How well do first-principles methods describe CuAl2-type Cr2B?

Lattice constant c
- calculated, r2SCAN: 4.244 Å
- calculated, PBEsol: 4.233 Å
- measured: 4.31 Å (Fe2B type)
- measured: 4.32 Å (CuAl2 type)

Band gap
- calculated, PBEsol+SOC: 0.00 eV
- calculated, LDA: 0.00 eV
- calculated, optB88-vdW: 0.00 eV
- calculated, WC: 0.00 eV
- calculated, HSE06: 0.00 eV
- calculated, vdW-DF3-opt2: 0.00 eV
- calculated, MVS: 0.00 eV
- calculated, r2SCAN: 0.00 eV
- calculated, PBEsol: 0.00 eV
- calculated, HSE12: 0.00 eV
- calculated, MS-PBEl: 0.00 eV
- calculated, N12-SX: 0.00 eV
- calculated, PBE: 0.00 eV
- calculated, rMS-RPBEl: 0.00 eV
- measured: 0 eV (tetragonal, metallic, no gap)